First-principles data

HfO2(-111) (monoclinic), bare then modified, O ⟶ 2 Br at 0.8 nm⁻², recoil ejection of HfBr2 from the surface, outward-normal kick to the whole HfBr2 group incl. shared ligands, 5 Hf-O and 3 Br-Hf bonds to the surface, Hf 1.98 Å below the highest atom, 1.31 nm² cell, 0 K
functional: DFT (r2SCAN)
remark: not checked against measurements
E_removal (neutral HfBr2 to infinite separation, unrelaxed): 19.48 eV